crystal, space group, case, theory, remark, result
RbHg2NpBr8, P-1, -, r2SCAN+rVV10, -, site moments (Np) 3.75 μB
WRu6Al5, Cmmm, "(010) surface, ending in Ru2Al2 over WRu2Al", DFT (r2SCAN), -, tensile surface stress averaged over directions 2.3 N/m
rhombohedral ordered Mg₀.₅Cd₀.₅Te₀.₅Se₀.₅, R3m, F dopant on a Se site (FSe), r2SCAN+rVV10 with HSE06 band edges, -, zero phonon line (electron capture at charge 0) 0.99 eV; relaxation energy (electron capture at charge 0) 0.86 eV; mean phonon energy (electron capture at charge 0) 17 meV; lower bound on the Huang Rhys factor (electron capture at charge 0) 50.4; classical barrier to nonradiative capture (electron capture at charge 0) 0.01 eV
monoclinic HfO2, P21/c, S on O's site next to a vacancy of O, DFT (r2SCAN), S_O–v_O(+8) is lower with its parts further apart; S_O–v_O(+8) has rearranged away from the named sites; S_O–v_O(+8) may not be converged; the host may rearrange around S_O–v_O(+8); the host may rearrange around S_O(+6); S_O(+6) may not be converged; a level of S_O–v_O may be missing, binding energy (positive if they attract) (S_O(+6) + v_O(+2) → S_O–v_O(+8)) -1.73 eV
Rb2CdCl4, I4/mmm, Li on Cd's site, r2SCAN+rVV10 with HSE06 band edges, further charges may be stable, zero phonon line (electron capture at charge 0) 2.86 eV; relaxation energy (electron capture at charge 0) 1.80 eV; mean phonon energy (electron capture at charge 0) 26 meV; lower bound on the Huang Rhys factor (electron capture at charge 0) 68.4; classical barrier to nonradiative capture (electron capture at charge 0) 0.16 eV; emission peak if radiative (electron capture at charge 0) 1.06 eV
monoclinic Zn₄O₉As₂, P2₁/c, -, r2SCAN with HSE06 band edges, -, n type limit below conduction band 0.21 eV
tetragonal Pd₄Mn, I4/m, "(110) facet, outermost layer Pd, subsurface Mn", DFT (r2SCAN), -, work function 4.41 eV
monoclinic ZrO₂, P2₁/c, Ga dopant on a Zr site neighboring a Ti dopant on a Zr site (GaZr–TiZr), PBE0, the host may rearrange around Ga_Zr–Ti_Zr(+1); the host may rearrange around Ga_Zr(+1), binding energy (positive if they attract) (Ga_Zr(+1) + Ti_Zr(0) → Ga_Zr–Ti_Zr(+1)) 0.33 eV
cubic C, Fd-3m, substitutional As impurity neighboring a substitutional N impurity (AsC–NC), DFT (r2SCAN), -, binding energy (positive if they attract) (As_C(+1) + N_C(+1) → As_C–N_C(+2)) -0.62 eV; binding energy (positive if they attract) (As_C(+1) + N_C(0) → As_C–N_C(+1)) 0.49 eV; binding energy (positive if they attract) (As_C(+1) + N_C(-1) → As_C–N_C(0)) 2.05 eV
zircon-type HfSiO₄, -, Hf vacancy neighboring an interstitial H atom (V_Hf–Hᵢ), DFT (r2SCAN), v_Hf–H_i(-5) may not be converged; v_Hf(-4) may not be converged, binding energy (positive if they attract) (v_Hf(-4) + H_i(-1) → v_Hf–H_i(-5)) -0.87 eV
triclinic Sb₂S₃, P-1, "Sb-on-S antisite (SbS), site 2i at 0.28 0.43 0.61", r2SCAN+rVV10 with HSE06 band edges, -, unpaired electrons (charge +3) 0.00; unpaired electrons (charge +1) 0.00; unpaired electrons (charge 0) 1; unpaired electrons (charge -1) 0.00
tetragonal ordered In₀.₅Al₀.₅Sb, I-42d, "(001) facet, outermost layer a half-occupied layer of Sb, subsurface InAl, from the bulk band edges", r2SCAN+rVV10, -, ionization energy 4.91 eV
cubic LiSr₂CN₂Br₃, Fd-3m, "Mg dopant on a Li site (MgLi), in the growth that favours it most", r2SCAN with HSE06 band edges, further charges may be stable, formation energy with Fermi level at valence band top (charge +1) -2.20 eV; formation energy with Fermi level at valence band top (charge -1) 7.25 eV
monoclinic InBiS₂, C2/m, -, r2SCAN+rVV10, -, volume 26.6 Å³/atom
orthorhombic Ga₂CuBa, Cmcm, -, DFT (r2SCAN), -, calculated band gap 0.00 eV
orthorhombic Ni₂CuAgF₈, Cmmm, "(110) facet, outermost layer 2 F, subsurface 2 Ni and, on the other side, outermost layer 2 F, subsurface AgCu", DFT (r2SCAN), -, mean surface energy 0.60 J/m²; mean tensile surface stress averaged over directions 1.2 N/m